Relaxed structures from a DFT study of As on Ga's site at the As core of the Frank partial of vacancy type in GaAs (F-43m)

They can include metastable forms and reference structures, such as a clean host or a free molecule. Learned potentials proposed many of the starting structures, and made any amorphous part.

The defect in the dipole's cell (As309Ga307, charge +2), relaxed in r2SCAN:
616
Lattice="21.3215 -21.2769 -1.8854 20.0624 21.2769 1.9412 0 0 16.0337" pbc="T T T"
Ga 26.279 -11.032 0.031
As 26.288 -8.577 0.034
Ga 28.535 -7.611 0.01
As 33.073 -7.462 0.027
Ga 7.868 -6.649 0.044
As 28.515 -5.204 0.024
Ga 24.01 -4.54 0.043
As 7.915 -4.177 0.033
Ga 30.559 -3.88 0.036
As 35.283 -3.737 0.049
Ga 10.279 -3.643 -0.029
Ga 3.356 -2.954 0.031
As 24.105 -2.107 0.041
Ga 29.551 -1.696 0.033
Ga 26.371 -1.226 0.025
As 3.5 -0.468 0.043
As 37.713 -0.356 0.049
As 19.108 -18.343 0.091
Ga 21.494 -17.578 0.094
As 21.581 -15.115 0.073
Ga 23.934 -14.332 0.061
Ga 16.946 -14.104 0.077
As 23.965 -11.871 0.051
As 17.001 -11.639 0.071
Ga 19.345 -10.949 0.065
Ga 12.432 -10.411 0.078
As 19.378 -8.499 0.063
As 12.448 -7.955 0.09
Ga 21.699 -7.753 0.054
Ga 14.816 -7.402 0.059
Ga 35.275 -6.259 0.053
As 21.71 -5.307 0.054
As 14.85 -4.968 0.061
Ga 17.195 -4.339 0.068
Ga 37.642 -2.85 0.056
As 17.253 -1.916 0.09
Ga 19.568 -1.182 0.067
Ga 12.703 -0.664 0.094
As 12.618 1.677 0.85
Ga 9.453 7.582 1.8
As 7.353 6.195 1.938
As 14.1 7.667 1.932
As 9.528 10.034 1.874
Ga 11.686 11.328 1.911
Ga 27.451 -14.278 2.038
As 27.47 -11.781 2.04
Ga 29.682 -10.621 2.018
As 29.76 -8.161 2.032
Ga 25.146 -7.762 2.041
Ga 31.894 -6.79 2.039
As 25.152 -5.313 2.043
Ga 27.411 -4.385 2.027
As 31.894 -4.281 2.039
As 4.507 -3.833 2.033
Ga 6.896 -3.172 2.034
Ga 34.059 -2.936 2.048
As 27.734 -1.956 2.031
Ga 22.998 -1.249 2.048
As 7.176 -0.652 2.023
As 34.07 -0.31 2.041
Ga 4.814 0.32 2.02
Ga 31.88 0.992 2.03
As 22.992 1.179 2.047
Ga 25.302 1.953 2.033
As 4.981 2.823 2.006
As 32.158 3.475 2.022
Ga 7.382 3.622 2.018
Ga 34.544 4.028 2.024
As 25.303 4.36 2.026
As 18.527 4.524 2.04
Ga 27.65 4.926 2.022
Ga 20.829 5.31 2.021
As 34.653 6.514 2.013
As 27.728 7.358 2.006
As 20.855 7.747 1.999
Ga 30.108 7.859 2.008
Ga 23.174 8.484 1.999
Ga 16.349 8.603 1.977
As 30.126 10.317 2
As 23.193 10.926 1.984
As 16.313 11.036 1.955
Ga 25.534 11.604 1.99
Ga 18.624 11.876 1.968
As 25.565 14.051 1.979
As 18.642 14.328 1.957
Ga 20.984 15.109 1.968
As 21.048 17.567 1.96
As 22.687 -18.405 2.101
Ga 17.939 -17.492 2.095
As 25.117 -15.143 2.067
As 18.063 -15.014 2.081
Ga 20.421 -14.276 2.079
As 20.477 -11.813 2.069
As 13.548 -11.341 2.072
Ga 22.81 -11.042 2.058
Ga 15.9 -10.721 2.075
As 22.839 -8.584 2.055
As 15.924 -8.27 2.076
As 8.96 -7.571 2.056
Ga 18.269 -7.626 2.069
Ga 11.311 -6.976 2.065
As 18.296 -5.187 2.073
As 11.326 -4.49 2.072
Ga 20.61 -4.455 2.06
Ga 13.735 -4.14 2.07
As 20.691 -2.017 2.064
As 13.713 -1.742 2.079
Ga 16.084 -1.08 2.072
Ga 38.952 0.454 2.052
As 16.258 1.326 2.085
Ga 18.533 2.092 2.058
Ga 13.952 5.29 2.146
As 11.553 4.76 2.57
As 12.72 1.499 3.361
As 10.84 6.9 3.673
Ga 12.892 8.29 3.916
As 12.892 10.717 3.925
As 15.151 14.254 3.945
As 17.506 17.601 3.949
As 19.972 20.878 3.95
Ga 26.269 -11.033 4.046
As 26.281 -8.576 4.046
As 12.45 -7.942 4.046
Ga 28.513 -7.58 4.028
As 33.077 -7.47 4.044
As 28.503 -5.183 4.037
Ga 24.012 -4.541 4.048
Ga 30.56 -3.881 4.041
Ga 3.357 -2.957 4.029
Ga 29.551 -1.697 4.018
Ga 26.371 -1.231 4.042
As 3.506 -0.472 4
Ga 1.164 0.399 3.996
As 30.537 0.5 4.037
Ga 35.361 0.512 4.038
As 26.397 1.149 4.048
Ga 21.861 2.021 4.049
Ga 15.027 2.106 4.015
As 8.542 2.612 4.049
As 35.619 3.044 4.033
Ga 3.754 3.657 3.994
As 28.736 4.116 4.045
As 21.906 4.455 4.036
Ga 31.126 4.476 4.04
Ga 24.22 5.194 4.042
Ga 17.433 5.357 4.046
As 31.213 6.934 4.019
Ga 33.577 7.476 4.021
As 24.276 7.623 4.004
As 17.445 7.786 3.992
Ga 26.618 8.275 3.989
Ga 19.746 8.596 4.001
As 26.645 10.709 3.988
As 19.754 11.04 3.978
Ga 29.02 11.245 4.001
Ga 15.132 11.782 3.957
Ga 22.084 11.802 3.985
As 22.124 14.257 3.974
Ga 24.479 14.97 3.984
Ga 17.471 15.134 3.958
Ga 19.875 18.402 3.959
As 19.112 -18.345 4.102
Ga 21.498 -17.582 4.107
As 21.581 -15.119 4.085
Ga 23.933 -14.338 4.075
Ga 16.944 -14.11 4.083
As 23.96 -11.874 4.063
As 17.001 -11.644 4.076
Ga 19.345 -10.95 4.073
Ga 12.439 -10.398 4.061
As 19.379 -8.498 4.071
Ga 21.701 -7.754 4.06
Ga 14.815 -7.378 4.086
Ga 7.861 -6.641 4.06
Ga 35.277 -6.26 4.059
As 21.712 -5.308 4.062
As 14.84 -4.939 4.098
Ga 17.187 -4.324 4.074
As 7.9 -4.166 4.064
As 35.283 -3.737 4.051
Ga 37.641 -2.849 4.064
As 24.104 -2.108 4.054
As 17.243 -1.898 4.064
Ga 19.56 -1.166 4.055
Ga 12.694 -0.801 4.12
As 37.712 -0.355 4.055
Ga 8.243 0.105 4.149
As 19.557 1.268 4.093
As 15.173 4.499 4.07
Ga 10.267 -3.652 4.175
Ga 11 3.079 4.26
As 10.346 -1.228 4.813
Ga 28.614 1.826 4.797
Ga 9.543 7.332 5.804
As 9.598 9.876 5.836
As 7.341 6.152 5.903
As 13.999 7.521 5.937
Ga 11.683 11.315 5.929
Ga 27.483 -14.302 6.049
As 27.485 -11.799 6.037
Ga 29.71 -10.664 5.959
As 29.773 -8.19 6.005
Ga 31.893 -6.788 6.042
Ga 27.41 -4.379 6.044
As 31.892 -4.277 6.049
As 4.47 -3.848 6.042
As 27.749 -1.952 6.042
As 34.127 -0.341 6.05
Ga 4.664 0.339 6.032
Ga 31.935 0.87 6.039
Ga 25.221 1.913 6.039
As 4.952 2.823 6.002
As 32.155 3.409 6.032
Ga 7.364 3.608 6.02
Ga 34.529 4.018 6.036
As 25.335 4.342 6.029
Ga 27.67 5.06 6.026
Ga 20.807 5.298 6.043
As 34.651 6.506 6.027
As 27.713 7.457 6.013
As 20.861 7.738 6
Ga 30.11 7.88 6.016
Ga 16.252 8.527 5.982
Ga 23.176 8.486 6.004
As 30.134 10.333 6.008
As 23.192 10.925 5.991
As 16.286 10.984 5.963
Ga 25.538 11.585 5.998
Ga 18.598 11.851 5.976
As 25.564 14.039 5.991
As 18.631 14.31 5.965
Ga 20.975 15.1 5.973
As 21.046 17.561 5.963
As 22.695 -18.405 6.117
Ga 17.937 -17.492 6.102
As 25.133 -15.145 6.077
As 18.06 -15.012 6.09
Ga 20.418 -14.276 6.086
As 20.476 -11.813 6.077
As 13.539 -11.319 6.078
Ga 22.807 -11.04 6.066
Ga 15.899 -10.733 6.08
As 22.839 -8.582 6.063
As 15.925 -8.287 6.077
Ga 25.145 -7.758 6.05
As 8.975 -7.575 6.061
Ga 18.266 -7.623 6.075
Ga 11.36 -7.099 6.077
As 25.152 -5.309 6.052
As 18.288 -5.184 6.078
As 11.409 -4.668 6.083
Ga 20.603 -4.457 6.065
Ga 13.741 -4.011 6.098
Ga 6.836 -3.171 6.065
Ga 34.073 -2.953 6.057
As 20.657 -2.021 6.069
As 13.85 -1.559 6.134
Ga 22.972 -1.258 6.053
Ga 16.199 -1.033 6.085
As 6.923 -0.637 6.085
Ga 38.961 0.452 6.061
As 22.938 1.17 6.052
As 16.042 1.374 6.129
Ga 18.379 2.113 6.077
As 18.5 4.539 6.071
Ga 13.888 5.077 6.069
As 12.116 3.416 6.38
As 10.379 -1.193 7.339
Ga 28.613 1.828 7.27
As 10.705 6.845 7.853
Ga 12.822 8.2 7.926
As 12.876 10.657 7.936
Ga 26.279 -11.034 8.044
As 26.288 -8.579 8.048
Ga 28.535 -7.616 8.023
As 28.511 -5.209 8.037
As 7.916 -4.172 8.049
Ga 10.278 -3.627 7.986
Ga 3.356 -2.954 8.048
Ga 26.368 -1.224 8.035
Ga 8.335 0.196 7.964
Ga 1.162 0.4 8.037
As 30.531 0.497 8.036
As 26.398 1.156 8.032
As 8.578 2.823 8.047
As 35.619 3.04 8.04
Ga 3.769 3.657 8.008
As 28.735 4.122 8.012
As 21.913 4.453 8.043
Ga 31.125 4.478 8.019
Ga 24.224 5.194 8.017
As 31.213 6.936 8.019
Ga 33.573 7.49 8.025
As 24.273 7.623 8.013
As 17.453 7.786 7.98
Ga 26.616 8.273 8.034
Ga 19.751 8.593 7.992
As 26.642 10.706 8.013
As 19.754 11.037 7.981
Ga 29.015 11.244 8.01
Ga 15.111 11.763 7.955
Ga 22.082 11.797 7.991
As 15.144 14.244 7.953
As 22.114 14.25 7.981
Ga 24.465 14.959 7.988
Ga 17.467 15.131 7.964
As 17.507 17.6 7.957
Ga 19.882 18.405 7.966
As 19.998 20.882 7.957
As 19.109 -18.344 8.109
Ga 21.494 -17.578 8.112
As 21.581 -15.116 8.09
Ga 23.934 -14.333 8.077
Ga 16.947 -14.104 8.094
As 23.965 -11.871 8.066
As 17.002 -11.638 8.087
Ga 19.345 -10.948 8.08
Ga 12.433 -10.409 8.094
As 19.379 -8.497 8.077
As 12.448 -7.952 8.106
Ga 21.7 -7.752 8.068
As 33.075 -7.467 8.054
Ga 14.814 -7.393 8.074
Ga 7.868 -6.644 8.061
Ga 35.276 -6.261 8.068
As 21.709 -5.307 8.067
As 14.845 -4.956 8.074
Ga 24.009 -4.543 8.055
Ga 17.188 -4.322 8.085
Ga 30.555 -3.886 8.051
As 35.283 -3.738 8.068
Ga 37.642 -2.851 8.073
As 24.103 -2.109 8.053
As 17.238 -1.896 8.109
Ga 29.545 -1.701 8.052
Ga 19.557 -1.171 8.086
Ga 12.69 -0.599 8.105
As 3.5 -0.469 8.061
As 37.712 -0.356 8.067
Ga 35.36 0.51 8.062
As 19.557 1.263 8.053
Ga 21.86 2.019 8.056
Ga 10.701 4.332 8.138
As 15.107 4.517 8.132
Ga 17.382 5.361 8.079
Ga 14.94 2.113 8.232
As 12.588 1.739 8.891
Ga 9.46 7.568 9.802
As 14.102 7.662 9.931
As 9.531 10.023 9.893
Ga 11.684 11.324 9.93
Ga 27.445 -14.278 10.049
Ga 29.674 -10.619 10.026
As 29.759 -8.161 10.047
Ga 27.411 -4.387 10.042
As 27.729 -1.956 10.046
As 7.177 -0.65 10.043
Ga 4.815 0.319 10.04
Ga 31.871 0.989 10.046
Ga 25.298 1.953 10.048
As 4.977 2.822 10.031
As 32.157 3.471 10.037
Ga 7.377 3.62 10.038
Ga 34.542 4.027 10.04
As 25.302 4.36 10.037
Ga 27.65 4.927 10.036
Ga 20.825 5.311 10.048
As 7.353 6.192 9.958
As 34.653 6.514 10.03
As 27.728 7.36 10.022
As 20.853 7.747 10.007
Ga 30.107 7.862 10.024
Ga 23.172 8.485 10.013
Ga 16.348 8.603 9.969
As 30.127 10.319 10.016
As 23.193 10.927 9.999
As 16.313 11.035 9.965
Ga 25.534 11.606 10.006
Ga 18.624 11.876 9.98
As 25.566 14.053 9.995
As 18.642 14.327 9.972
Ga 20.984 15.109 9.983
As 21.048 17.567 9.976
As 22.685 -18.405 10.12
Ga 17.938 -17.492 10.111
As 25.113 -15.144 10.084
As 18.063 -15.014 10.097
Ga 20.421 -14.276 10.094
As 20.478 -11.812 10.084
As 27.466 -11.781 10.056
As 13.549 -11.34 10.087
Ga 22.811 -11.041 10.073
Ga 15.9 -10.72 10.089
As 22.84 -8.583 10.069
As 15.923 -8.268 10.088
Ga 25.148 -7.763 10.056
As 8.961 -7.569 10.072
Ga 18.269 -7.624 10.082
Ga 11.311 -6.972 10.08
Ga 31.892 -6.787 10.056
As 25.151 -5.313 10.057
As 18.295 -5.185 10.084
As 11.325 -4.486 10.085
Ga 20.609 -4.455 10.075
As 31.889 -4.281 10.057
Ga 13.732 -4.123 10.081
As 4.508 -3.832 10.05
Ga 6.897 -3.169 10.052
Ga 34.056 -2.937 10.064
As 20.691 -2.017 10.075
As 13.701 -1.723 10.084
Ga 23 -1.25 10.063
Ga 16.074 -1.07 10.105
As 34.065 -0.311 10.058
Ga 38.952 0.454 10.069
As 22.988 1.179 10.058
As 16.244 1.336 10.12
Ga 18.523 2.091 10.085
As 18.523 4.524 10.063
Ga 13.945 5.281 10.132
As 11.551 4.749 10.569
As 12.731 1.474 11.413
As 10.829 6.878 11.694
Ga 12.859 8.277 11.875
Ga 28.509 -7.582 12.043
Ga 3.358 -2.957 12.047
Ga 29.544 -1.699 12.033
As 3.507 -0.472 12.019
Ga 1.165 0.399 12.014
As 35.619 3.043 12.048
Ga 3.751 3.656 12.014
As 21.922 4.452 12.049
As 31.213 6.935 12.034
Ga 33.577 7.476 12.036
As 24.278 7.624 12.018
As 17.46 7.804 11.994
Ga 26.62 8.277 12.005
Ga 19.77 8.604 12.013
As 12.896 10.706 11.955
As 26.646 10.71 12.004
As 19.759 11.046 11.992
Ga 29.021 11.247 12.017
Ga 15.137 11.781 11.964
Ga 22.09 11.805 12.001
As 15.151 14.252 11.962
As 22.126 14.259 11.99
Ga 24.481 14.971 12.001
Ga 17.472 15.134 11.973
As 17.506 17.6 11.966
Ga 19.876 18.402 11.975
As 19.972 20.878 11.967
As 19.11 -18.344 12.119
Ga 21.495 -17.581 12.124
As 21.579 -15.118 12.102
Ga 23.931 -14.336 12.092
Ga 16.945 -14.109 12.099
As 23.956 -11.873 12.08
As 17.001 -11.643 12.091
Ga 19.345 -10.95 12.089
Ga 26.266 -11.033 12.062
Ga 12.44 -10.399 12.076
As 26.278 -8.576 12.064
As 19.38 -8.499 12.085
As 12.45 -7.943 12.061
Ga 21.702 -7.755 12.076
As 33.075 -7.47 12.06
Ga 14.814 -7.379 12.099
Ga 7.861 -6.643 12.077
Ga 35.277 -6.261 12.075
As 21.712 -5.31 12.077
As 28.497 -5.186 12.054
As 14.84 -4.94 12.106
Ga 24.014 -4.546 12.066
Ga 17.19 -4.333 12.09
As 7.9 -4.168 12.081
Ga 30.553 -3.883 12.058
As 35.283 -3.738 12.066
Ga 37.641 -2.849 12.08
As 24.106 -2.112 12.07
As 17.25 -1.91 12.076
Ga 19.566 -1.176 12.071
Ga 26.372 -1.229 12.064
Ga 12.698 -0.823 12.15
As 37.711 -0.355 12.071
As 30.534 0.497 12.058
Ga 35.359 0.512 12.053
As 26.399 1.151 12.061
As 19.569 1.258 12.104
Ga 21.871 2.017 12.066
Ga 15.012 2.062 12.079
As 8.564 2.617 12.075
As 28.737 4.116 12.059
As 15.201 4.49 12.092
Ga 31.126 4.477 12.053
Ga 24.232 5.195 12.057
Ga 17.494 5.388 12.088
Ga 10.268 -3.66 12.191
Ga 8.253 0.106 12.167
Ga 11.034 3.074 12.268
As 10.35 -1.239 12.834
Ga 28.614 1.827 12.819
Ga 9.523 7.355 13.807
As 7.334 6.159 13.918
As 9.585 9.889 13.85
Ga 11.672 11.317 13.943
Ga 29.7 -10.657 13.978
As 29.769 -8.184 14.021
Ga 4.668 0.341 14.05
As 4.959 2.825 14.019
As 32.155 3.41 14.045
Ga 7.373 3.616 14.035
As 25.345 4.342 14.045
Ga 27.677 5.061 14.042
As 34.651 6.506 14.043
As 27.714 7.458 14.029
As 14.018 7.617 13.956
As 20.871 7.741 14.017
Ga 30.111 7.88 14.032
Ga 23.187 8.488 14.021
Ga 16.341 8.561 14.001
As 30.135 10.334 14.024
As 23.196 10.927 14.008
As 16.291 11.007 13.98
Ga 25.542 11.586 14.015
Ga 18.615 11.858 13.994
As 25.565 14.039 14.008
As 18.634 14.315 13.982
Ga 20.979 15.102 13.99
As 21.047 17.563 13.981
As 22.695 -18.404 14.132
Ga 17.936 -17.491 14.119
As 25.131 -15.144 14.093
As 18.059 -15.011 14.107
Ga 20.417 -14.275 14.103
Ga 27.479 -14.298 14.067
As 20.475 -11.812 14.095
As 27.48 -11.796 14.055
As 13.538 -11.32 14.094
Ga 22.806 -11.039 14.085
Ga 15.899 -10.735 14.095
As 22.838 -8.581 14.082
As 15.925 -8.289 14.092
Ga 25.144 -7.758 14.07
As 8.975 -7.578 14.078
Ga 18.268 -7.631 14.091
Ga 11.36 -7.105 14.094
Ga 31.889 -6.782 14.055
As 25.151 -5.308 14.072
As 18.292 -5.194 14.092
As 11.411 -4.676 14.099
Ga 20.606 -4.464 14.082
Ga 27.41 -4.379 14.064
As 31.89 -4.273 14.062
Ga 13.748 -4.035 14.114
As 4.473 -3.847 14.06
Ga 6.84 -3.172 14.082
Ga 34.072 -2.951 14.071
As 20.665 -2.028 14.083
As 27.749 -1.952 14.064
Ga 22.979 -1.262 14.074
Ga 16.211 -1.067 14.102
As 6.929 -0.635 14.103
As 34.127 -0.34 14.066
Ga 38.96 0.453 14.076
Ga 31.935 0.871 14.058
As 22.948 1.166 14.067
As 16.077 1.345 14.149
Ga 25.228 1.913 14.057
Ga 18.414 2.094 14.095
Ga 34.528 4.018 14.05
As 18.542 4.525 14.087
As 13.954 5.137 14.091
Ga 20.846 5.301 14.059
As 13.862 -1.587 14.151
As 12.15 3.459 14.456
Ga 28.616 1.83 15.292
As 10.382 -1.21 15.359
As 10.682 6.879 15.858
As 12.88 10.657 15.94
Ga 8.344 0.189 15.983
Ga 3.769 3.658 16.023
As 28.737 4.124 16.03
Ga 31.127 4.477 16.035
Ga 24.239 5.194 16.035
As 31.213 6.936 16.035
Ga 33.574 7.491 16.041
As 24.276 7.623 16.032
As 17.471 7.803 16.014
Ga 12.804 8.199 15.992
Ga 19.777 8.601 16.014
As 26.642 10.705 16.031
As 19.76 11.042 16.001
Ga 29.015 11.242 16.028
Ga 15.117 11.767 15.982
Ga 22.089 11.801 16.009
As 15.145 14.246 15.969
As 22.117 14.253 15.999
Ga 24.468 14.96 16.006
Ga 17.469 15.132 15.983
As 17.507 17.601 15.973
Ga 19.882 18.405 15.983
As 19.997 20.882 15.974
Ga 1.161 0.4 16.053
As 30.536 0.502 16.057
Ga 35.362 0.511 16.078
As 26.401 1.154 16.052
As 19.577 1.253 16.072
Ga 21.877 2.015 16.073
As 8.606 2.838 16.054
As 35.619 3.041 16.055
As 21.932 4.449 16.061
As 15.146 4.503 16.139
Ga 17.449 5.386 16.071
Ga 26.618 8.273 16.051
Ga 14.95 2.054 16.22
Ga 10.697 4.406 16.231
